HISS run on thallium nickelate (TlNiO₃) (#62), (001) slab, 5.2 Å slab (remark: doubtful: it includes the strain energy of another functional's geometry) finished: surface energy σ = 0.89 J/m^2